Q: What does CCSD(T)//ωB97X-D3(BJ) give for dissociative electron attachment to gas-phase ReO2(NH2) yielding O⁻ and ReO(NH2) (remark: not checked against measurements; some of this molecule's thresholds have a large triples correction)?
A: The reaction threshold energy from thermochemistry at 0 K is 5.90 eV.

Task: estimate the transition-state theory on PBEsol with r²SCAN+rVV10's prefactor result for Ru/MgO(100) (single adatom, bare surface) (remark: the same calculation in r2SCAN+rVV10 missed its lab check on barriers).
Answer: k_hop per path along the easiest direction (T = 25 °C) 550 s⁻¹, k_hop per path along the easiest direction (T = 100 °C) 46000 s⁻¹, k_hop per path along the easiest direction (T = 250 °C) 7.2e+06 s⁻¹ and k_hop per path along the easiest direction (T = 400 °C) 1.2e+08 s⁻¹

Q: What does harmonic transition-state theory on RPBE//rev-vdW-DF2 give for the loss of one O atom from adsorbed RuOF3 to the Ru(0001) surface, leaving RuF3* and O*?
A: The log10 of the forward rate constant in s⁻¹ at 200 °C is 8.1, the log10 of the forward rate constant in s⁻¹ at 300 °C is 8.9, the log10 of the forward rate constant in s⁻¹ at 400 °C is 9.5 and the common logarithm of the rate constant of the back reaction in s⁻¹ per site, at 300 °C and unit coverages is 3.0.

Task: estimate the PBE0-D3(BJ)//ωB97X-D3(BJ) result for dissociative ionization of gaseous Cr(PF3)2 by electron impact to give Cr(PF3) + PF3⁺ + 2 e⁻ (remark: not checked against measurements).
Answer: reaction threshold energy from thermochemistry at 0 K 11.51 eV

Task: estimate the optB88-vdW//r²SCAN+rVV10 result for the reaction O-H* + MoCl5 → O-MoCl4* + HCl at a full inhibitor layer of pyrrole (bound by pyrrole + OH* → C4H4N* + H2O; 2.7 per nm²) on amorphous Al2O3 film surface with an areal OH density of 7.2/nm² (simulation cell cross-section 1.11 nm²) (remark: not checked against measurements; one patch of a glass that a learned potential made; the separated products may be too high; the slab has a lower form).
Answer: reaction energy including product desorption, relative to the separated reactants -0.64 eV

Q: What does RPBE on rescaled r²SCAN geometries give for a free-standing 1.28 nm diameter [110] nanowire of W (space group Im-3m) (36 atoms per repeat, 300 K, current along the wire) (remark: not checked against measurements; the k-mesh may miscount a channel)?
A: The conductance in the ballistic limit is 8.38 G₀, the ballistic electrical conductance divided by cross-section area is 0.498 ×10¹⁵ S/m², the bulk-normalized ballistic conductance per area is 0.608, the fraction of bulk conductivity at the same constant scattering time is 0.139 and the percentage of ballistic conductance carried by majority-spin electrons is 48 %.

Task: estimate the r²SCAN+rVV10 result for the band of the antisymmetric deformation of CH3 bonded to O (6 modes per cell) at the reacting site after the step N-H* + Hf(OMe)4 → N-Hf(OMe)3* + MeOH on β-Si3N4(0001) with 6.0 NH2 and 6.0 NH per nm² (1.5 nm² cell) (remark: not checked against measurements; the product may have lower forms).
Answer: IR intensity per cell with the field normal to the surface 4.2 km/mol

Task: estimate the rev-vdW-DF2 result for gaseous Mo(C5H4tBu)2Cl2 (from the crystal with space group P21).
Answer: permanent dipole moment 6.40 D, lowest harmonic frequency 25 cm^-1, Mo-Cl bond length (avg.) 2.457 Å and Mo-C bond length (avg.) 2.331 Å